DFT results

Compound; Symmetry; Case; Theory; Computed band gap [eV]; measured
ZrSe₂; P4₂/nmc, tetragonal; -; B3PW91; 1.6; ZrSe2 (P-3m1): optical gap = 1.2 eV (nominal composition, actually Se-deficient, optical measurements)
WMoS4; -; sheet; HSE06@PBE; 2.4; -
ReMoS2Te2; P3m1; +1% biaxial strain in the (0001) plane; DFT (r2SCAN); 0.0; -
Sb2Se2Te; -; sheet, +3% biaxial strain in its plane; HSE06@PBE; 0.8; -